DFT results

crystal	symmetry	theory	result	lab value
TiW	P4/mmm	DFT (PBE)	lattice constant a 2.679 Å; lattice constant c 4.606 Å; density 11.64 g/cm³; mean distance to the nearest neighbour 2.679 Å; shortest distance from W to another atom 2.679 Å	-
SmY$_2$CrCo	Pnnm, No. 58	DFT (PBE)	lattice constant a 9.737 Å; lattice constant b 13.21 Å; lattice constant c 3.762 Å	-
Ni	Fm-3m	DFT (PBEsol)	lattice constant a 3.463 Å; density 9.386 g/cm³; mean distance to the nearest neighbour 2.449 Å; shortest distance from Ni to another atom 2.449 Å	a = 3.524 Å (fcc, 298 K, 99.99% Ni), density = 8.8 g/cm³
AlB$_5$N$_5$P	P3m1, No. 156	r²SCAN+D3(BJ)	lattice constant a 2.594 Å; lattice constant c 18.88 Å; density 2.749 g/cm³; mean distance to the nearest neighbour 1.616 Å	-